1. Ba4CaZn5 (P4/mmm): r2SCAN meta-GGA computed band gap Eg 0.0 eV
2. Ag2 H2 O7 P2 (Fddd): r2SCAN meta-GGA E_hull 0.0 meV atom⁻¹, atomisation energy per atom 4.42 eV atom⁻¹, calculated density 4.35 g cm⁻³
3. K2NiS2 (Immm): r2SCAN meta-GGA ΔHf -1.0 eV atom⁻¹
4. ZrIr4Si2 (Pnma): r2SCAN meta-GGA N(EF) 0.47 per eV per atom